Calculated properties

With r²SCAN+rVV10, we obtain for Zn(C2H5)2 adsorbed on the clean (110) surface of RuO₂ (0.85 intact molecules per nm²) (remark: the slab's magnetism is unchecked; the slab's magnetism is probably much exaggerated; at best metastable, as a reacted form is lower in r2SCAN+rVV10) a minimum Zn-Ru distance between adsorbate Zn and surface Ru of 2.64 Å and a largest Zn-C bond length change, adsorbed minus free molecule of 0.049 Å.